[r2SCAN meta-GGA] YCuGa4 (Cmcm): imaginary dielectric function ε2 (interband only) at 3 eV = 17, imaginary dielectric function ε2 (interband only) at 5 eV = 6.1